Simulation summary

| crystal | symmetry | case | measured | method | remark | result |
|---|---|---|---|---|---|---|
| Sr2CuNi3P4 | P-4m2, No. 115 | - | - | HSE | doubtful: it includes the strain energy of another functional's geometry | formation enthalpy -0.7 eV/atom |
| Ti3Sn | Pm-3m, No. 221 | using the Sc3Sn cell parameters | - | r²SCAN | - | density of electronic states g(E) within roughly 0.2 eV on either side of the Fermi level 0.868 states/eV per atom; mean Fermi speed 2.858 10⁵ m/s; DOS spin polarization near EF -6.61 %; G_Hill 34.22 GPa; modulus of elasticity (Hill average) 72.49 GPa; c11 59.76 GPa |
| HfTiSb | P-62m, No. 189 | - | - | PET-OMAD-S (machine-learned potential) | - | bulk elastic modulus 123 GPa |
| ZnGeP2 | Pmm2, No. 25 | - | ZnGeP2 (chalcopyrite, I-42d): refractive index = 3.09 | sX-LDA | - | threshold energy for strong absorption (10 per micrometer) 2.044 eV; R(589 nm) 32.14 %; real refractive index (589 nm) 3.542; 589 nm extinction coefficient 0.500; real refractive index (193 nm) 1.636; 193 nm extinction coefficient 2.821 |
| ZrSnTe4 | Cmc21, No. 36 | uniaxially strained by +1.5% along [010] | - | rev-vdW-DF2 | doubtful: the gap is so narrow that the bands may be crossed or inverted | calculated band gap Eg 0.1 eV |
| N3Cl | Cmc21, No. 36 | at a pressure of 2 GPa | - | rev-vdW-DF2 | - | V/N 15 Å3/atom |
| BaIr | Pnma, No. 62 | - | - | OFR2 | - | calculated band gap Eg 0.0 eV |
| MnPtCoGe | F-43m | - | - | HSE | - | lowest zone-centre optic mode frequency (negative when imaginary) 152.3 cm^-1 |
| ZrMo2SiC4 | P3m1 | - | - | r²SCAN | - | density of electronic states g(E) within roughly 0.2 eV on either side of the Fermi level 0.324 states/eV per atom |
| InScBi | P4/nmm, No. 129 | using the MgScBi cell parameters | - | r²SCAN | - | density of electronic states g(E) within roughly 0.2 eV on either side of the Fermi level 0.776 states/eV per atom |
| double perovskite Ba2CdWO6 | - | at a pressure of 12 GPa | - | GGA-PBEsol | - | V/N 13 Å3/atom |
| Ni4Ag | I4/m | - | - | r²SCAN | - | net spin moment 0.5 Bohr magnetons per atom |
| Ag2Zn2F7 | C2/m | - | - | GGA-PBEsol | doubtful: the average over energy may be far from the value at the Fermi level itself, and can even change the other way | density of electronic states g(E) within roughly 0.4 eV on either side of the Fermi level 0.391 states/eV per atom |
| SrTaNO2 | Pmc21, No. 26 | under uniaxial strain of +2% in the [010] direction, other dimensions fixed | - | GGA-PBEsol | - | threshold energy for strong absorption (10 per micrometer) 2.664 eV; R(589 nm) 23.12 %; real refractive index (589 nm) 2.817; 589 nm extinction coefficient 0.293; real refractive index (193 nm) 1.682; 193 nm extinction coefficient 1.121 |
| Mg2MoO5 | C2, No. 5 | - | - | r²SCAN | - | calculated band gap Eg 2.6 eV |
| KLuTe4 | P4/nbm, No. 125 | - | - | GGA-PBEsol | - | formation enthalpy -0.9 eV/atom |
| K2Li4UO6 | P-3m1, No. 164 | - | - | GGA-PBEsol | - | formation enthalpy -2.2 eV/atom |
| MnAlPb | P4/nmm, No. 129 | using the MnAlGe cell parameters | - | TASK | - | net spin moment 0.8 Bohr magnetons per atom |
| Al2SnI6 | R3, No. 146 | - | - | r2SCAN+D3(BJ) | - | V/N 41 Å3/atom |
| Li2MnSiSe4 | I-42m, No. 121 | - | - | GGA-PBEsol | - | electron effective mass m* 1.38 m₀ |
| VOF | P41212, No. 92 | - | - | PBEsol+DMFT | - | max. long-lived d moment (PM state) 1.974 μ_B; maximum equal-time d-shell moment 2.151 μ_B |
| Sn3Pt2S7Se3 | P3m1 | - | - | r2SCAN+rVV10 | - | calculated band gap Eg 0.6 eV |
| Ga3Al3As2Sb4 | P3m1 | -1.6% biaxial strain in the (10-10) plane | - | PET-OMat-S+D3(BJ) (machine-learned potential) | - | V/N 27 Å3/atom |
| SrNb2O6 | P-31m, No. 162 | -1.6% biaxial strain parallel to (0001) | - | HSE | - | electron effective mass m* 1.38 m₀ |
| inverse Heusler Fe2CoGe | - | -1% biaxial strain parallel to (110) | - | GGA-PBEsol | - | orbital contribution to the magnetic moment of the most magnetic element 0.034 μ_B; energy relative to the unstrained structure 2.994 meV per atom; mean in-plane stress (negative in compression) -4.311 GPa |
| B20 RuGe | P213 | +1.5% uniaxial strain along [001] | - | r²SCAN | - | density ρ 10.03 g/cm3; mean nearest-neighbour (NN) spacing 2.453 angstrom; shortest Ru–X distance (X in the first shell) 2.453 angstrom; maximum first-shell bond length around ruthenium 2.985 angstrom; average lateral strain -0.541 % |
| Zn2GaMg | Pmma, No. 51 | uniaxially strained by +2% along [001] | - | r²SCAN | - | lattice constant a 4.027 angstrom; b-axis length 4.010 angstrom; cell length c 8.233 angstrom; density ρ 5.616 g/cm3; mean nearest-neighbour (NN) spacing 2.745 angstrom; shortest Mg–X distance (X in the first shell) 2.844 angstrom |
| Ag5Zn3 | P4/mmm, No. 123 | - | - | SOGGA11 | - | calculated band gap Eg 0.0 eV |
| Pt2Ni3Al5 | P2/m, No. 10 | uniaxially strained by -1.2% along [001] | - | r²SCAN | - | calculated band gap Eg 0.0 eV |
| SrCaTe4 | P4/nbm | -0.8% uniaxial strain along [110] | - | r²SCAN | - | calculated minimum vertical band gap 1.386 eV |
| Cu2ZrS3 | Cc, No. 9 | - | - | HSE | - | calculated band gap Eg 1.6 eV |
| Ti2Fe7 | Fmmm, No. 69 | - | - | EAM (force field) | without LO-TO splitting | top zone-centre optical mode 447 cm^-1 |